Calculated properties

Mo3Al (space group No. 223), vacancy-assisted antimony migration, from substitutional Sb on the Mo sublattice plus an Mo vacancy, the most stable pair having Sb on an Al site
functional: optB86b-vdW on r2SCAN geometries
remark: not checked against measurements; an upper bound; activation energies built on it missed their lab check
migration barrier (in all three dimensions): 3.62 eV
top of the highest hop in which the guest moves (above the lowest guest-vacancy pair): 1.91 eV

diffusion of the pair of substitutional B and a vacancy on Si sites in bulk NiSi2
functional: DFT-PBEsol
remark: the same calculation in r2SCAN missed its lab check
migration barrier: 1.42 eV

NbB2 (space group No. 191), interstitial sodium diffusion
functional: PBEsol on r2SCAN geometries
remark: not checked against measurements
migration barrier (within the (001) plane): 0.81 eV
migration barrier (in all three dimensions): 1.61 eV
solution energy at the highest saddle (against bulk Na): 12.53 eV
energy of the true interstitial above the lowest form, where it takes a host atom's site: 0.45 eV
migration barrier as a true interstitial, never resting on a host atom's site: 0.36 eV

TaB2 (space group P6/mmm), Ga migration by the interstitial mechanism
functional: RPBE on r2SCAN geometries
remark: not checked against measurements
migration barrier (within the (001) plane): 2.74 eV
upper bound on the migration barrier (in all three dimensions): 4.08 eV
solution energy at the highest saddle (against bulk Ga): 11.03 eV
energy of the true interstitial above the lowest form, where it takes a host atom's site: 3.80 eV
migration barrier as a true interstitial, never resting on a host atom's site: 0.30 eV

RuSi (space group No. 221), vacancy-assisted rhenium migration, substitutional on the Ru site, paired with V_Ru
functional: PBEsol on r2SCAN geometries
remark: not checked against measurements; activation energies built on it missed their lab check
migration barrier (in all three dimensions): 4.36 eV
top of the highest hop in which the guest moves (above the lowest guest-vacancy pair): 4.36 eV

diffusion of the pair of substitutional Cr and a vacancy on Ni sites in bulk CsCl-type NiAl
functional: DFT-PBEsol
remark: not checked against measurements
migration barrier: 2.74 eV

IrO2 (space group No. 136), vacancy-assisted cobalt migration, substitutional on the Ir site, paired with V_Ir
functional: HSE06 on r2SCAN geometries
remark: not checked against measurements; a lower path may be missing; a hybrid on so coarse a k-mesh is unreliable in a metal; activation energies built on it missed their lab check
migration barrier (along [1-10]): 4.60 eV

Ta4N5 (space group No. 87), interstitial tungsten diffusion
functional: DFT-r2SCAN
remark: not checked against measurements
migration barrier (along [001]): 4.72 eV
upper bound on the migration barrier (in all three dimensions): 4.74 eV
solution energy at the highest saddle (against bulk W): 7.66 eV